Computed values

K2ZnSb(SH)S3 (P-1) was studied in r²SCAN, where its elastic constant (C45) equals -0.4 GPa, its elastic constant (C46) equals 0.6 GPa and its elastic constant (C56) equals -0.1 GPa.
Within r²SCAN+rVV10, C8H18N2NiP2S2 (P21/c) is found to have an elastic constant (C44) of 5.0 GPa, an elastic constant (C55) of 4.6 GPa, an elastic constant (C66) of 9.4 GPa, an elastic constant (C15) of 0.3 GPa, an elastic constant (C25) of -2.7 GPa and an elastic constant (C35) of -2.0 GPa.
Within r²SCAN, Gd3BiO7 (P-1) is found to have an elastic constant (C45) of 5.4 GPa, an elastic constant (C46) of -0.8 GPa and an elastic constant (C56) of 3.2 GPa.
Cu3Sn(PO4)4 (Pm) was studied in r²SCAN, where its elastic constant (C46) equals 6.3 GPa.